bare Ru(0001) versus dried amorphous SiO2, with strained, exposed Si and 1.4 free OH per nm², initial uptake of tricarbonyl(trimethylenemethane)ruthenium with no inhibitor, at 10 Pa precursor by transition-state theory on r²SCAN+rVV10 (no better than guessing on published processes) (remark: this method missed its lab check on sticking probabilities; first steps on ideal surfaces, not a film's selectivity; one patch of a glass that a learned potential made; the slab has a lower form; this approach missed its lab check on selectivity; uptake on Ru(0001) may be too high; uptake on dried SiO2 is rough) => log10 of the uptake rate on Ru(0001) over that on dried SiO2 (150 °C) 9.1
a vacancy of As beside a vacancy of As in free-standing monolayer arsenene (buckled honeycomb) by HSE06 (remark: may be a broken-symmetry spin state; such sites, shapes and spins missed their lab check) => total magnetic moment (spin only) in charge state -2 0.0 μB
gas-phase reaction Se(vinyl)Cl → SeCl + vinyl by a collision-limit estimate on PBE0-D3(BJ) (remark: not checked against measurements) => common logarithm of an upper bound on the high-pressure-limit rate constant in s⁻¹ at 200 °C -14.5, common logarithm of an upper bound on the high-pressure-limit rate constant in s⁻¹ at 300 °C -8.8, common logarithm of an upper bound on the high-pressure-limit rate constant in s⁻¹ at 400 °C -4.8
Al0.5Ga0.5As(110) surface without adsorbates, reaction Ga(CH3)3(g) → Ga(CH3)2* + CH3* (dissociative adsorption; Ga(CH3)2 goes to the As atom and CH3 to the Ga atom) at two bonded surface atoms (bare Ga and bare As), 1.36 nm² surface cell by r²SCAN+rVV10 (remark: one random arrangement of the alloy) => ZPE contribution to the overall reaction energy, from the separated reactants to the product 0.06 eV